Simulation summary

Within r²SCAN, MnNi3 (Pmmm) is found to have a Drude plasma frequency of 5.84 eV, a Fermi velocity v$_{F}$ (rms) of 4.69 ×10⁵ m/s, a ρλ of 8.52 ×10⁻¹⁶ Ω m², an ω$_{p}$,min of 5.43 eV, a largest principal value of ω$_{p}$ of 6.56 eV and a best-axis ρλ of 5.75 ×10⁻¹⁶ Ω m².
Within r²SCAN, Pd$_{2}$Pt$_{8}$Cu (C2/m) is found to have a Drude plasma frequency of 4.59 eV, a Fermi velocity v$_{F}$ (rms) of 3.23 ×10⁵ m/s, a ρλ of 8.91 ×10⁻¹⁶ Ω m², an ω$_{p}$,min of 3.48 eV, a largest principal value of ω$_{p}$ of 5.31 eV and a best-axis ρλ of 7.48 ×10⁻¹⁶ Ω m².
Within r2SCAN+rVV10, AuH$_{3}$SBr$_{3}$ (Pc) is found to have a Drude plasma frequency of 2.92 eV, a Fermi velocity v$_{F}$ (rms) of 10.2 ×10⁵ m/s, a ρλ of 59.0 ×10⁻¹⁶ Ω m², an ω$_{p}$,min of 0.58 eV, a largest principal value of ω$_{p}$ of 4.99 eV and a best-axis ρλ of 20.2 ×10⁻¹⁶ Ω m².
Ba3Au2 (P-3m1) was studied in r²SCAN, where its Drude plasma frequency equals 3.22 eV, its Fermi velocity v$_{F}$ (rms) equals 4.89 ×10⁵ m/s, its ρλ equals 24.0 ×10⁻¹⁶ Ω m², its ω$_{p}$,min equals 3.10 eV, its largest principal value of ω$_{p}$ equals 3.45 eV and its best-axis ρλ equals 21.8 ×10⁻¹⁶ Ω m².
CrFe$_{2}$Pt$_{8}$ (C2/m) was studied in r²SCAN, where its Drude plasma frequency equals 3.39 eV, its Fermi velocity v$_{F}$ (rms) equals 3.07 ×10⁵ m/s, its ρλ equals 15.1 ×10⁻¹⁶ Ω m², its ω$_{p}$,min equals 3.17 eV, its largest principal value of ω$_{p}$ equals 3.55 eV and its best-axis ρλ equals 12.9 ×10⁻¹⁶ Ω m².
Ru$_{3}$AlGe$_{2}$ (Cmmm) was studied in r²SCAN, where its Drude plasma frequency equals 5.82 eV, its Fermi velocity v$_{F}$ (rms) equals 8.51 ×10⁵ m/s, its ρλ equals 13.0 ×10⁻¹⁶ Ω m², its ω$_{p}$,min equals 5.01 eV, its largest principal value of ω$_{p}$ equals 6.28 eV and its best-axis ρλ equals 11.5 ×10⁻¹⁶ Ω m².
Within r²SCAN, Ba$_{5}$ZnIn$_{4}$ (P4/mmm) is found to have a Drude plasma frequency of 3.76 eV, a Fermi velocity v$_{F}$ (rms) of 5.09 ×10⁵ m/s, a ρλ of 19.9 ×10⁻¹⁶ Ω m², an ω$_{p}$,min of 2.75 eV, a largest principal value of ω$_{p}$ of 4.17 eV and a best-axis ρλ of 16.5 ×10⁻¹⁶ Ω m².
Sc2CoSi2 (Pbam) was studied in r²SCAN, where its Drude plasma frequency equals 2.04 eV, its Fermi velocity v$_{F}$ (rms) equals 2.28 ×10⁵ m/s, its ρλ equals 29.4 ×10⁻¹⁶ Ω m², its ω$_{p}$,min equals 1.53 eV, its largest principal value of ω$_{p}$ equals 2.27 eV and its best-axis ρλ equals 23.0 ×10⁻¹⁶ Ω m².